At the rev-vdW-DF2 level, adsorbed N₂H₄ on Rh(111) with preadsorbed F at 9.9 atoms/nm² (in-plane cell area 1.01 nm²) shows a nearest surface Rh distance from adsorbate N of 2.10 Å, a length of the longest N-H bond within the adsorbed species of 1.04 Å and an intra-adsorbate N–N bond length of 1.45 Å.